First-principles data

Formula  Space group  System  Theory  Remark  Result  measured
NbRh5  Cmmm  (010) in-plane biaxial strain of -2.4%, no out-of-plane cell relaxation  r²SCAN  -  DOS near EF (about ±0.2 eV) 0.729 states/eV per atom; total energy per atom referenced to zero strain 35.10 meV atom⁻¹; mean biaxial stress (tension positive) -16.93 GPa  -
SnSiO4  Cmmm  -  GGA-PBEsol  -  static dielectric constant κ 12.9  -
CTe14  R-3m  -  r²SCAN+rVV10+SOC  -  atomic volume 40.0 Å³ per atom  -
Ti6PtIn  Pm-3  -  GGA-PBEsol  -  atomic volume 16.3 Å³ per atom  -
Ca2LuRuO6  P4/mmm  -  vdW-DF2  doubtful  spin polarization P close to the Fermi level 47.31 %  -
SnNi3  I4/mmm  -  PBEsol+DMFT  -  max. long-lived d moment (PM state) 0.151 μB; maximum instantaneous local moment of a d shell 0.986 μB; QP mass enhancement 1.552  -
TiPt9Cu2  I4/mmm  I4/mmm order with 56% unlike pairs  r²SCAN  -  DOS near EF (about ±0.4 eV) 0.832 states/eV per atom; total-energy difference E − E(ordered P4/mmm) -3.229 meV atom⁻¹  -
K2HfCu2S4  C2/m  -  GGA-PBEsol  -  formation enthalpy -1.15 eV/atom  -
Lu3O  P6322  -  r²SCAN  without LO-TO splitting  highest-frequency Γ mode without LO–TO splitting 316 cm⁻¹  -
Na2NiH4  I4/mmm  -  r²SCAN  -  bulk modulus K 44 GPa  -
SrCd2N2  P-3m1  -  GGA-PBEsol  -  bulk modulus K 99 GPa  -
D88 Mn5Ge3  -  (0001) biaxial strain, ε = -1.2%  GGA-PBEsol  -  net magnetization 1.51 Bohr magnetons per atom  unstrained Mn5Ge3 (Mn5Si3 type, P63/mcm): saturation moment per atom = 1.56 μB
Li9NO3  Pm-3m  -  HLE16  -  hole eff. mass (directional harmonic avg.) 2.263 m0; median optical transition energy 9.505 eV  -
Co3NiAl4  P3m1  -  GGA-PBEsol  -  net magnetization 0.49 Bohr magnetons per atom  -
MgSnBr6  P312  -  MGGAC  -  calculated E_gap 1.74 eV  -
Mo2O2ICl7  P1  under 1 GPa  DFT-LDA  -  average electron effective mass 1.28 m0  -